Simulation summary

With r2SCAN+rVV10, we obtain for KDy(C$_{2}$O$_{4}$)(SO$_{4}$)·H$_{2}$O (space group P2$_{1}$/c) a second-order elastic constant C$_{46}$ of 4.5 GPa.
Calculations on Ru$_{3}$Ta$_{4}$W (space group I4/mmm) with DFT-r2SCAN yield a reflectivity at 450 nm of 60 %, a reflectivity at 550 nm of 57 %, a reflectivity at 633 nm of 55 % and a reflectivity at 650 nm of 54 %.
With r2SCAN shifted to the HSE06 gap, we obtain for O$_{12}$P$_{3}$TaTi (space group R3c) a real part of the refractive index at 589 nm with the electric field perpendicular to c of 1.81 and a real part of the refractive index for E ∥ c at 589 nm of 1.79.
With DFT-r2SCAN, we obtain for Ga$_{2}$MgN$_{4}$Si (space group I$\bar{4}$2m) a basal-plane hole effective mass of 1.6 m₀ and a c-axis hole mass m$_{h}$,c of 0.83 m₀.
Calculations on C$_{8}$H$_{20}$N$_{2}$NiO$_{6}$ (space group P2$_{1}$/c) with r2SCAN+rVV10 yield a C 2p orbital occupancy per atom of 2.6, a DOS-weighted average of E − E$_{VBM}$ over occupied C 2p states of -6.23 eV, an O 2p orbital occupancy per atom of 4.7 and a DOS-weighted average of E − E$_{VBM}$ over occupied O 2p states of -4.59 eV.
Calculations on Ga$_{6}$Ta$_{5}$V$_{5}$ (space group Pm) with DFT-r2SCAN yield a mean atomic volume of 15.2 Å³ per atom.
With DFT-r2SCAN, we obtain for CuPd$_{6}$Se$_{2}$ (space group Fmmm) a Pd-4d N(E$_{F}$) per eV per Pd atom of 0.32, a Cu-3d N(E$_{F}$) per eV per Cu atom of 0.21 and a Se-4p N(E$_{F}$) per eV per Se atom of 0.45.
With DFT-r2SCAN, we obtain for O$_{3}$PTl$_{2}$ (space group Pbca) a m$_{e}$* along a of 0.69 m₀, a b-axis electron effective mass of 0.93 m₀ and an electron effective mass m$_{e}$* along the c direction of 1.6 m₀.
Calculations on La2Ir4ZnSn3 (space group P-4m2) with DFT-r2SCAN yield a volume-normalized absorption cross section of a small nanosphere in water (400–700 nm) of 16 μm²/μm³ and a volume-normalized absorption cross section of a small nanosphere in water (700–1350 nm) of 5.3 μm²/μm³.
Calculations on F$_{5}$O$_{5}$Te$_{2}$Ti$_{2}$ (space group P2$_{1}$/m) with DFT-HSE06 yield a computed E$_{g}$ of 1.96 eV.
Calculations on CaZr(PO4)2 (space group C2/m) with DFT-HSE06 yield a computed direct gap E$_{g}$^dir of 5.54 eV and a computed band gap including spin-orbit coupling of 5.54 eV.
Calculations on Mn4AuGaC2 (space group P-6m2) with DFT-r2SCAN yield an interband ε$_{2}$ at 3 eV of 14 and an interband ε$_{2}$ at 5 eV of 11.